Calculated properties

A surface Zn atom (bonded to 4 O; 1.3 Å below the adsorbate-free surface's top heavy atom; one of 2 alike) beside reacted HF (split into F (on Zn) and H (on O)) on hydroxylated wurtzite ZnO(0001), with 5.6 bridging OH per nm² (coverage 0.92 per nm²) was studied in r2SCAN ΔSCF on r2SCAN+rVV10 geometries (remark: its lab check passed, but had no case like this; the slab has an unscreened polarization field; other products may be lower), where its final-state (screening) part of the Zn 2p3/2 shift (relative to the substrate's own line) equals 0.25 eV.